Computed values

Pd5AuIn4 in Immm by MACE-MPA-0 (machine-learned potential) (remark: without LO-TO splitting) → highest Γ-point phonon frequency 180 cm^-1
SnAu3 in No. 59 by PBEsol (remark: without LO-TO splitting) → highest Γ-point phonon frequency 137 cm^-1